First-principles data

- YLuO3 (space group No. 156), (11-20) facet, slab thickness = 5.5 Å: HSE06@PBE electron affinity 1.52 eV
- anatase TiO2 (space group I41/amd), (110) surface, 6.7 Å film: r²SCAN electron affinity 4.19 eV; vs measured: TiO2 (anatase, I41/amd): electron affinity 3.9 eV